Simulation summary

crystal; symmetry; case; method; remark; result
Ba1 Pd1 Sr3; I4mm, no. 107; -; SCAN+rVV10; -; mean atomic volume 46.9 A^3/atom
Cd3 Se7 Zn4; R3, no. 146; -; GAM; -; calculated energy gap 0.81 eV
As2 Be1 Mg1 P2 Pb2; P1, no. 1; -; r²SCAN; -; "ρ_calc 5.520 g/cm³; mean distance to the closest neighbouring atom 2.369 Å; lattice parameter a 5.786 Å; lattice constant b 5.791 Å; unit-cell edge length c 7.173 Å; mean bond length at the Pb site for 4-fold coordination 2.678 Å"
Hf1 Mg1 Sb1; P4/nmm, no. 129; -; HSE; without LO-TO splitting; ω_max(Γ) 257 cm-1
Al4 Co5 Ge1; P4/mmm, no. 123; uniaxial ε_[001] = +1%, ε_⊥ = 0; LDA; -; "density of states within about 0.2 eV of the Fermi energy 0.626 states/eV per atom; electron spin polarization in an energy window around E_F 14.73 %; largest single-site spin moment (m_max) 0.450 Bohr magnetons"
Be2 S1 Se1; I-42d, no. 122; at a pressure of 5 GPa; mTASK; -; calculated E_g^dir 4.274 eV
Al1 Cl6 Rh1; C2, no. 5; -; LDA; -; calculated energy gap 1.78 eV
nickel monoaluminide; Pmmn, no. 59; -; LDA; -; "density of states within about 0.2 eV of the Fermi energy 0.472 states/eV per atom; mean Fermi speed 5.175 10⁵ m/s"
β-PbO2; P42/mnm; -1.2% biaxial strain in the (100) plane; LDA; -; "strain energy per atom 1.123 meV per atom; average in-plane stress (σ_xx + σ_yy)/2 (tensile > 0) -1.399 GPa"
Bi2 Nb1 Ta1; Pmm2, no. 25; -1% (010) biaxial strain; r²SCAN; -; "lattice parameter a 3.779 Å; lattice constant b 3.869 Å; unit-cell edge length c 12.46 Å; ρ_calc 12.61 g/cm³; mean distance to the closest neighbouring atom 2.864 Å; shortest bond length from Nb to its first coordination sphere 2.867 Å"
K1 Li1 Te1; P4/nmm, no. 129; -; GGA-PBEsol; -; "frequency of the lowest Γ-point optical mode (negative values denote imaginary frequencies) 68.41 cm-1; direction-averaged lattice contribution to the thermal conductivity at 300 K 2.291 W/(m·K); in-plane (⊥ c) lattice thermal conductivity at 300 K 2.745 W/(m·K); κ_ph ∥ c at 300 K 1.382 W/(m·K); isotopically pure lattice thermal conductivity κ_pure at 300 K, averaged over x, y and z 2.383 W/(m·K)"
Ag3 Bi1 Mg2 O6; C2/m, no. 12; at the lattice parameters of Na3Mg2BiO6; r²SCAN; -; "mean distance to the closest neighbouring atom 2.166 Å; average Ag-site bond length (6 nearest neighbors) 2.445 Å"